Computed values

orthorhombic SrHfO3 in Pnma, orthorhombic; r²SCAN; root-mean-square displacement of oxygen atoms along a at 298 K: 0.090 angstrom; square root of the b-axis mean-square displacement of O at 298 K: 0.088 angstrom; u_rms,∥c(O, 298 K): 0.085 angstrom
monoclinic SrCu2(TeO3)2Cl2 in P21, monoclinic; r²SCAN; root-mean-square displacement of tellurium atoms along a at 298 K: 0.087 angstrom; square root of the b-axis mean-square displacement of Te at 298 K: 0.089 angstrom; u_rms,∥c(Te, 298 K): 0.087 angstrom; root-mean-square displacement of chlorine atoms along a at 298 K: 0.136 angstrom; square root of the b-axis mean-square displacement of Cl at 298 K: 0.122 angstrom; u_rms,∥c(Cl, 298 K): 0.130 angstrom
LiAsF6 in R-3; r²SCAN; u_rms,∥c(Li, 298 K): 0.139 angstrom; root-mean-square displacement of lithium perpendicular to the c axis at 298 K: 0.141 angstrom; u_rms,∥c(As, 298 K): 0.092 angstrom; root-mean-square displacement of arsenic perpendicular to the c axis at 298 K: 0.099 angstrom; u_rms,∥c(F, 298 K): 0.128 angstrom; root-mean-square displacement of fluorine perpendicular to the c axis at 298 K: 0.131 angstrom
orthorhombic magnesium manganese telluride Mg3MnTe4 in Pmn21, orthorhombic; r2SCAN+rVV10; root-mean-square displacement of magnesium atoms along a at 298 K: 0.143 angstrom; square root of the b-axis mean-square displacement of Mg at 298 K: 0.144 angstrom; u_rms,∥c(Mg, 298 K): 0.147 angstrom; root-mean-square displacement of manganese atoms along a at 298 K: 0.141 angstrom; square root of the b-axis mean-square displacement of Mn at 298 K: 0.140 angstrom; u_rms,∥c(Mn, 298 K): 0.143 angstrom
CoSb2O6 in P-31m; r2SCAN+U; u_rms,∥c(Co, 298 K): 0.081 angstrom; root-mean-square displacement of cobalt perpendicular to the c axis at 298 K: 0.074 angstrom; u_rms,∥c(Sb, 298 K): 0.068 angstrom; root-mean-square displacement of antimony perpendicular to the c axis at 298 K: 0.054 angstrom; u_rms,∥c(O, 298 K): 0.077 angstrom; root-mean-square displacement of oxygen perpendicular to the c axis at 298 K: 0.073 angstrom
monoclinic Ba6TeS5 in C2/m, monoclinic; r2SCAN+rVV10; root-mean-square displacement of sulfur atoms along a at 298 K: 0.110 angstrom; square root of the b-axis mean-square displacement of S at 298 K: 0.110 angstrom; u_rms,∥c(S, 298 K): 0.111 angstrom
monoclinic Mn2Si(P2O7)2 in C2/c, monoclinic; r2SCAN+U; root-mean-square displacement of phosphorus atoms along a at 298 K: 0.075 angstrom; square root of the b-axis mean-square displacement of P at 298 K: 0.082 angstrom; u_rms,∥c(P, 298 K): 0.075 angstrom; root-mean-square displacement of oxygen atoms along a at 298 K: 0.101 angstrom; square root of the b-axis mean-square displacement of O at 298 K: 0.109 angstrom; u_rms,∥c(O, 298 K): 0.105 angstrom
monoclinic CsAs3O8 in C2/c, monoclinic; r²SCAN; root-mean-square displacement of oxygen atoms along a at 298 K: 0.097 angstrom; square root of the b-axis mean-square displacement of O at 298 K: 0.092 angstrom; u_rms,∥c(O, 298 K): 0.090 angstrom